Task: estimate the HSE result for Li2MnSnBr6 (R3, #146).
Answer: calculated least direct gap 3.89 eV and calculated band gap with spin-orbit coupling 3.62 eV

Task: estimate the r2SCAN+U result for Ba2CaV2Si4O14 (P1, #1).
Answer: elastic constant (C24) -10.5 GPa, elastic constant (C25) 5.4 GPa, elastic constant (C26) 4.1 GPa, elastic constant (C34) 4.3 GPa, elastic constant (C35) 6.4 GPa and elastic constant (C36) 3.0 GPa